crystal  space group  system  functional  result
hexagonal Y$_3$IrAu$_2$Zn$_3$  P$\bar{6}$2m  -  r²SCAN  average volume per atom 20.2 Å³ per atom
orthorhombic DyCoGe  Pnma  -  r²SCAN  bulk modulus 95 GPa
monoclinic Ag$_3$IF$_3$  C2/m  -  r²SCAN  mean net atomic charge of Ag from Bader analysis 0.77 e; mean net atomic charge of I from Bader analysis -0.10 e; mean net atomic charge of F from Bader analysis -0.73 e
tetragonal Mn$_2$CoPd  P4/mmm  -  r²SCAN  avg. Bader vol. (Mn) 11.2 Å³; avg. Bader vol. (Co) 13.3 Å³; avg. Bader vol. (Pd) 17.9 Å³
tetragonal Co$_6$AlGe  P4/mmm  -  r²SCAN  d ln M/d ln V 0.79; bulk modulus 191 GPa
Cs2SnTe4  Pnma  -  r2SCAN+rVV10  rate of change of the band gap with pressure -56.0 meV/GPa; theoretical band-gap deformation potential dE_g/d ln V 0.91 eV; theoretical volume deformation potential of the minimum direct band gap 0.56 eV; bulk modulus 16.3 GPa
orthorhombic Zr$_2$Mn$_3$  Fdd2  -  r²SCAN  mean net atomic charge of Zr from Bader analysis 1.09 e; mean net atomic charge of Mn from Bader analysis -0.73 e
Sr4Ag3Bi8  P-4m2  -  r2SCAN+rVV10  density of states at the Fermi level 0.57 per eV per atom
triclinic K$_2$MoBrCl$_6$  P1  -  r2SCAN+U+rVV10  hole effective mass along a direction 21° from [10$\bar{1}$] 1.4 m0; hole effective mass along a direction 11° from [101] 2.8 m0; hole mass 10° off the (010) normal 12 m0
trigonal Ce$_2$(CN$_2$)N$_2$  P$\bar{3}$m1  -  r²SCAN  electron DOS mass m$_{de}$ 27 m0; effective conduction band density of states (300 K) 3.5e+21 cm⁻³; energy separation between the two lowest conduction bands 0.05 eV; hole effective mass 1.6 m0; effective hole mass for density of states calculations 4.7 m0; N$_v$ at 300 K 2.6e+20 cm⁻³
monoclinic Ba$_3$Si$_4$As$_6$  P2$_1$/m  -  r2SCAN+rVV10  closest Si–As contact distance 2.35 angstrom; closest Ba–As contact distance 3.22 angstrom
tetragonal ordered Zr$_{0.8}$Ti$_{0.2}$N  I4/m  -  r²SCAN  bulk resistivity times mean free path along the axis where the product is largest 8.04 ×10⁻¹⁶ Ω m²
tetragonal BaIn$_4$Sn$_2$  P4$_2$/mnm  -  r²SCAN  450 nm reflectance 73 %; 550 nm reflectance 75 %; 633 nm reflectance 74 %; 650 nm reflectance 74 %
monoclinic Sc$_5$Pd$_2$Pt$_5$  C2/m  -  r²SCAN  density of states at the Fermi level with spin-orbit coupling 0.51 per eV per atom
orthorhombic V$_{12}$Al$_3$Sb  Pmmm  -  r²SCAN  bulk resistivity times mean free path along the axis where the product is largest 20.9 ×10⁻¹⁶ Ω m²; transport spin polarisation -2 %
orthorhombic Ca$_3$Ag$_4$Ga$_4$  Immm  -  r²SCAN  second-order elastic constant C$_{11}$ 51.0 GPa; second-order elastic constant C$_{12}$ 37.2 GPa; second-order elastic constant C$_{13}$ 52.5 GPa; second-order elastic constant C$_{22}$ 118 GPa; second-order elastic constant C$_{23}$ 48.9 GPa; second-order elastic constant C$_{33}$ 114 GPa
hexagonal BaGa$_3$Cr$_9$O$_{19}$  P6$_3$mc  -  r2SCAN+U  electric field gradient V$_{zz}$ at Ba -4.94 ×10²¹ V/m²; EFG asymmetry (Ba) 0.03; modulus of the barium nuclear quadrupole coupling e²Qq/h 28.2 MHz; Ba NQR frequency ν$_{NQR}$ (highest line) 14.1 MHz
cubic Yb$_4$Os$_7$Ge$_6$  Im$\bar{3}$m  -  r²SCAN  average volume per atom 16.6 Å³ per atom
CsRbTiS3  C2/m  -  r2SCAN+rVV10 shifted to the HSE06 gap  theoretical absorption onset relative to the band gap 0.12 eV; direct absorption edge (α = 10 μm⁻¹) 3.61 eV; optical absorption coefficient for vertical transitions at a wavelength of 589 nm 0.00 per μm; photovoltaic efficiency limit of a 0.5 μm film from direct optical transitions 9.0 %
monoclinic Na$_2$LiNpCl$_8$  P2/m  -  r2SCAN+rVV10  net spin moment 0.17 Bohr magnetons per atom
GdNbO4  I41/a  155Gd Mössbauer spectrum  r²SCAN  Gd Mössbauer isomer shift with respect to a source in SmPd$_3$ 0.56 mm/s; quadrupolar coupling constant at the Gd nucleus -1.93 mm/s; electric field gradient V$_{zz}$ at Gd -4.37 ×10²¹ V/m²; EFG asymmetry (Gd) 0.00
tetragonal Cr$_3$N$_2$  I4/mmm  -  r²SCAN  ε″ (interband, 0.5 eV) 21; ε″ (interband, 0.75 eV) 22; ε″ (interband, 1 eV) 39; ε″ (interband, 1.25 eV) 21; ε″ (interband, 1.5 eV) 18; ε″ (interband, 2 eV) 18
monoclinic Y$_6$C$_3$OS$_2$  C2/m  -  r²SCAN  second-order elastic constant C$_{44}$ 90.8 GPa; second-order elastic constant C$_{55}$ 83.8 GPa; second-order elastic constant C$_{66}$ 66.1 GPa; second-order elastic constant C$_{15}$ 10.9 GPa; second-order elastic constant C$_{25}$ -1.3 GPa; second-order elastic constant C$_{35}$ -3.1 GPa
hexagonal Sc$_3$CoGa$_3$Si$_2$  P$\bar{6}$2m  -  r²SCAN  lightness in the CIE L*a*b* color space 76; CIELAB a* (+ red, − green) 3; yellowness (b*) -3; CIE 1976 a,b chroma 4
Na3PtPu3S8  R-3m  -  r²SCAN  VB1–VB2 splitting in the spin channel of the VBM 0.00 eV; splitting between the highest spin-up and highest spin-down valence states 1.47 eV
SiH  P-3m1  -  r2SCAN+rVV10  avg. Bader vol. (Si) 18.5 Å³; avg. Bader vol. (H) 13.3 Å³
trigonal Gd$_6$ZnSi$_2$S$_{14}$  P3  -  HSE  theoretical minimum vertical gap between the valence and conduction bands 3.01 eV
monoclinic Li$_3$CoMnO$_6$  C2  -  r2SCAN+U  formation energy -1.68 eV/atom
La8Cu2Au  C2/m  -  r²SCAN  density of states at the Fermi level with spin-orbit coupling 0.78 per eV per atom
orthorhombic Y$_3$Ga$_5$  Cmcm  -  r²SCAN  width of the photon-energy range with hyperbolic dispersion 0.00 eV; average interband ε₂ between 800 and 2500 nm 38
cubic ZrRhCu$_4$  F$\bar{4}$3m  -  r²SCAN  lightness in the CIE L*a*b* color space 81; CIELAB a* (+ red, − green) -5; yellowness (b*) 0.00; CIE 1976 a,b chroma 5
orthorhombic InTe$_2$  Cmcm  -  r2SCAN+rVV10  ε″ (interband, 0.5 eV) 6.0; ε″ (interband, 0.75 eV) 18; ε″ (interband, 1 eV) 15; ε″ (interband, 1.25 eV) 16; ε″ (interband, 1.5 eV) 16; ε″ (interband, 2 eV) 22